Computed values

r2SCAN predicts that DyPt2Si in Pnma (remark: 4f moments left out) has a net spin moment of 0.00 μB/atom.

r2SCAN gives YTiO3F in C2/m a net spin moment of 0.00 μB/atom.

r2SCAN gives K2Nb5O9 in P4/mmm a net spin moment of 0.00 μB/atom.

r2SCAN+rVV10 gives Cd4SiSe6 in Cc a net spin moment of 0.00 μB/atom.

HSE06 gives antiperovskite Mg3SbN a net spin moment of 0.00 μB/atom.

r2SCAN predicts that δ-NiIn has a net spin moment of 0.00 μB/atom.

HSE06 predicts that MgCrVO4 in Imma has a net spin moment of 0.14 μB/atom.

r2SCAN predicts that YTcSi in P4/nmm has a net spin moment of 0.07 μB/atom.

HSE06+D3 predicts that Hg5Te4S in R3m has a net spin moment of 0.00 μB/atom.

r2SCAN predicts that CaAg4Al8 in I4/mmm has a net spin moment of 0.00 μB/atom.

r2SCAN predicts that CaCo2Si3 in Cmcm has a net spin moment of 0.00 μB/atom.

r2SCAN predicts that spinel Y2CdS4 in Fd-3m has a net spin moment of 0.00 μB/atom.

r2SCAN predicts that TbAu2Si2 in I4/mmm (remark: 4f moments left out) has a net spin moment of 0.00 μB/atom.

r2SCAN predicts that Ra3Cr2S6 in R-3c has a net spin moment of 0.00 μB/atom.

r2SCAN+rVV10 predicts that BiTiNbO6 in Pna21 has a net spin moment of 0.00 μB/atom.

HSE06 gives YSc3O6 in Ia-3 a net spin moment of 0.00 μB/atom.